DFT results

- BiSbTe3 (space group Cm), Cm order with 48% unlike pairs: PET-OMat-S+D3(BJ) (machine-learned potential) energy per atom referenced to the Cm-ordered phase with 41% unlike pairs 1.418 meV/atom